Calculated properties

CaTaNbO4 [Pma2], temperature: 300, mass of: Nb, mass: 181.0 by Boltzmann equation in PET-MAD, on a structure that the potential relaxed and DFT didn't, with Nb's mass set to 181 => mean lattice thermal conductivity at 300 K by the Boltzmann equation in a learned potential, with one element's mass changed 29.05 W/(m K), lattice thermal conductivity in its best direction at 300 K by the Boltzmann equation in a learned potential, with one element's mass changed 39.01 W/(m K), lattice thermal conductivity in its worst direction at 300 K by the Boltzmann equation in a learned potential, with one element's mass changed 11.09 W/(m K), ratio of the best direction's lattice thermal conductivity to the worst's at 300 K by the Boltzmann equation in a learned potential, with one element's mass changed 3.52, mean lattice thermal conductivity with one isotope of each element at 300 K by the Boltzmann equation in a learned potential, with one element's mass changed 29.28 W/(m K), mean width of the phonons, as a share of their frequency, at 300 K by the Boltzmann equation in a learned potential, with one element's mass changed 0.62 %
CsNaMo2O4 [R-3m], temperature: 300, mass of: Cs, mass: 39.0 by Boltzmann equation in PET-OMat, on a structure that the potential relaxed and DFT didn't, with Cs's mass set to 39 => mean lattice thermal conductivity at 300 K by the Boltzmann equation in a learned potential, with one element's mass changed 5.56 W/(m K), mean lattice thermal conductivity with one isotope of each element at 300 K by the Boltzmann equation in a learned potential, with one element's mass changed 5.65 W/(m K), mean width of the phonons, as a share of their frequency, at 300 K by the Boltzmann equation in a learned potential, with one element's mass changed 4.96 %, share of the lattice thermal conductivity that is tunnelling between modes at 300 K by the Boltzmann equation in a learned potential, with one element's mass changed 4.88 %, share of the heat-carrying phonons' scattering that is by four-phonon collisions at 300 K by the Boltzmann equation in a learned potential, with one element's mass changed 12.5 %, free path beyond which half of the heat is carried at 300 K by the Boltzmann equation in a learned potential, with one element's mass changed 7.5 nm
CdGa₂SnP₄ [No. 82], temperature: 300, mass of: Sn, mass: 28.1 by Boltzmann equation in PET-MAD, on a structure that the potential relaxed and DFT didn't, with Sn's mass set to 28.1 => mean lattice thermal conductivity at 300 K by the Boltzmann equation in a learned potential, with one element's mass changed 17.79 W/(m K), lattice thermal conductivity in its best direction at 300 K by the Boltzmann equation in a learned potential, with one element's mass changed 18.75 W/(m K), lattice thermal conductivity in its worst direction at 300 K by the Boltzmann equation in a learned potential, with one element's mass changed 15.86 W/(m K), ratio of the best direction's lattice thermal conductivity to the worst's at 300 K by the Boltzmann equation in a learned potential, with one element's mass changed 1.18, mean lattice thermal conductivity with one isotope of each element at 300 K by the Boltzmann equation in a learned potential, with one element's mass changed 18.65 W/(m K), mean width of the phonons, as a share of their frequency, at 300 K by the Boltzmann equation in a learned potential, with one element's mass changed 0.73 %
CuTaO3 [C2/m], temperature: 300, mass of: Cu, mass: 254.0 by Boltzmann equation in PET-MAD, on a structure that the potential relaxed and DFT didn't, with Cu's mass set to 254 => mean lattice thermal conductivity at 300 K by the Boltzmann equation in a learned potential, with one element's mass changed 2.26 W/(m K), lattice thermal conductivity in its best direction at 300 K by the Boltzmann equation in a learned potential, with one element's mass changed 3.67 W/(m K), lattice thermal conductivity in its worst direction at 300 K by the Boltzmann equation in a learned potential, with one element's mass changed 1.37 W/(m K), ratio of the best direction's lattice thermal conductivity to the worst's at 300 K by the Boltzmann equation in a learned potential, with one element's mass changed 2.67, mean lattice thermal conductivity with one isotope of each element at 300 K by the Boltzmann equation in a learned potential, with one element's mass changed 2.29 W/(m K), mean width of the phonons, as a share of their frequency, at 300 K by the Boltzmann equation in a learned potential, with one element's mass changed 2.90 %
ScSnBO₅ [No. 9], temperature: 300, grain: 20, mass of: Sn, mass: 47.9 by Boltzmann equation in PET-MAD, on a structure that the potential relaxed and DFT didn't, with Sn's mass set to 47.9 => mean lattice thermal conductivity at 300 K by the Boltzmann equation in a learned potential, with one element's mass changed 12.80 W/(m K), lattice thermal conductivity in its best direction at 300 K by the Boltzmann equation in a learned potential, with one element's mass changed 14.96 W/(m K), lattice thermal conductivity in its worst direction at 300 K by the Boltzmann equation in a learned potential, with one element's mass changed 11.29 W/(m K), ratio of the best direction's lattice thermal conductivity to the worst's at 300 K by the Boltzmann equation in a learned potential, with one element's mass changed 1.33, mean lattice thermal conductivity with one isotope of each element at 300 K by the Boltzmann equation in a learned potential, with one element's mass changed 12.87 W/(m K), mean width of the phonons, as a share of their frequency, at 300 K by the Boltzmann equation in a learned potential, with one element's mass changed 0.99 %
MgB2C2 [Pnnm], temperature: 300, mass of: Mg, mass: 9.0 by Boltzmann equation in PET-MAD, on a structure that the potential relaxed and DFT didn't, with Mg's mass set to 9 => mean lattice thermal conductivity at 300 K by the Boltzmann equation in a learned potential, with one element's mass changed 60.78 W/(m K), lattice thermal conductivity in its best direction at 300 K by the Boltzmann equation in a learned potential, with one element's mass changed 102.52 W/(m K), lattice thermal conductivity in its worst direction at 300 K by the Boltzmann equation in a learned potential, with one element's mass changed 17.07 W/(m K), ratio of the best direction's lattice thermal conductivity to the worst's at 300 K by the Boltzmann equation in a learned potential, with one element's mass changed 6.01, mean lattice thermal conductivity with one isotope of each element at 300 K by the Boltzmann equation in a learned potential, with one element's mass changed 66.71 W/(m K), mean width of the phonons, as a share of their frequency, at 300 K by the Boltzmann equation in a learned potential, with one element's mass changed 0.69 %
ordered Mg₀.₅Hg₀.₅S [No. 156], temperature: 300, mass of: Mg, mass: 54.9 by Boltzmann equation in PET-MAD, on a structure that the potential relaxed and DFT didn't, with Mg's mass set to 54.9 => mean lattice thermal conductivity at 300 K by the Boltzmann equation in a learned potential, with one element's mass changed 2.27 W/(m K), lattice thermal conductivity in its best direction at 300 K by the Boltzmann equation in a learned potential, with one element's mass changed 3.04 W/(m K), lattice thermal conductivity in its worst direction at 300 K by the Boltzmann equation in a learned potential, with one element's mass changed 0.73 W/(m K), ratio of the best direction's lattice thermal conductivity to the worst's at 300 K by the Boltzmann equation in a learned potential, with one element's mass changed 4.15, mean lattice thermal conductivity with one isotope of each element at 300 K by the Boltzmann equation in a learned potential, with one element's mass changed 2.34 W/(m K), mean width of the phonons, as a share of their frequency, at 300 K by the Boltzmann equation in a learned potential, with one element's mass changed 4.56 %